First-principles data

compound  space group  case  functional  remark  result  observed
TiO$_2$ (anatase)  -  +1.2% biaxial strain parallel to (001)  PBE  -  lowest zone-centre optic mode frequency (negative when imaginary) 87.34 1/cm; mean electronic dielectric constant ε$_∞$ 6.758; isotropically averaged refractive index n(λ → ∞) 2.600; birefringence (n$_e$ − n$_o$) -0.093  unstrained TiO2 (anatase, I41/amd): electronic permittivity 6.25 (single crystal, from square of refractive index), refractive index 2.55 (visible), size of the birefringence 0.07 (single crystal, at 589 nm)
PdPt$_2$Ti  P4mm, No. 99  -  MACE-MPA-0 (machine-learned potential)  -  lowest zone-centre optic mode frequency (negative when imaginary) 62.12 1/cm  -
TiSiC$_2$  P6$_3$mc, No. 186  -4.5% strain along [1$\bar{1}$00], no Poisson relaxation  PBE  -  lowest zone-centre optic mode frequency (negative when imaginary) 80.21 1/cm  -
MoSeS  P$\bar{6}$m2, No. 187  -  GFN1-xTB (tight binding)  doubtful: it relaxed to a cell whose proportions differ from the given one's by over 8%  lowest zone-centre optic mode frequency (negative when imaginary) 13.45 1/cm  -